Q: What does r2SCAN meta-GGA give for Zn_Hf near the a-HfO₂/a-In₃GaZn₂O₈ interface (2.5 Å into the amorphous HfO2 from interface 2, at a site bonded to 7 O) (remark: one site in one model; shallow levels aren't counted; includes a wider rearrangement of the stack)?
A: The equilibrium charge state for EF = E_VBM of a-In₃GaZn₂O₈ is 0.00 e and the stable charge state at the CBM of amorphous In₃GaZn₂O₈ is -2 e.